[r²SCAN] rhombohedral Ge1 Sc4 Te4 in #166: shear modulus = 12 GPa, E-modulus = 31 GPa
[r²SCAN] cubic scandium orthoaluminate in #221: shear modulus = 147 GPa, E-modulus = 362 GPa; vs measured: ScAlO3 (perovskite, Pnma): shear modulus = 140 GPa (isotropic aggregate value)
[r²SCAN] Mn3Ir in P63/mmc: shear modulus = 57 GPa, E-modulus = 150 GPa
[r²SCAN] Rh3BiH in Pm-3m: shear modulus = 77 GPa, E-modulus = 205 GPa
[r2SCAN+U] monoclinic Al15 Co1 Cu8 O32 in #12: shear modulus = 95 GPa, E-modulus = 247 GPa
[r²SCAN] Ta3Mo in Immm: shear modulus = 73 GPa, E-modulus = 197 GPa
[r2SCAN+rVV10] trigonal Lu3 S2 Se1 in #164: shear modulus = 46 GPa, E-modulus = 120 GPa
[r²SCAN] La2Ni12P7 in P-6: shear modulus = 72 GPa, E-modulus = 190 GPa
[r²SCAN] tetragonal Ag5 In1 Na1 in #119: shear modulus = 23 GPa, E-modulus = 63 GPa
[r2SCAN+rVV10] rhombohedral Ca2 Rh1 Zn3 in #166: shear modulus = 35 GPa, E-modulus = 90 GPa
[r²SCAN] orthorhombic Be2 Pd1 in #70: shear modulus = 77 GPa, E-modulus = 200 GPa
[GGA-PBEsol] K2NiF4-type Ba2ZrO4: shear modulus = 59 GPa, E-modulus = 152 GPa
[r2SCAN+rVV10] monoclinic Hf3 O8 Sr2 in #12: shear modulus = 51 GPa, E-modulus = 135 GPa
[r²SCAN] hexagonal GST147 in #164: shear modulus = 17 GPa, E-modulus = 41 GPa
[r²SCAN] tetragonal Ta5 W4 in #139: shear modulus = 74 GPa, E-modulus = 202 GPa
[r²SCAN] tetragonal F6 H1 K3 Zn2 in #139: shear modulus = 26 GPa, E-modulus = 69 GPa